Computed values

HfRuTaO7 in P2/c, no. 13 by r2SCAN+rVV10 => density 8.20 g/cm^3, energy relative to competing phases 61 meV/atom, cohesive energy of the solid 6.74 eV per atom
InW3O9 in P6mm, no spin by r²SCAN => density 7.45 g/cm^3, cohesive energy of the solid 6.15 eV per atom, DOS at E_F 0.108 per eV per atom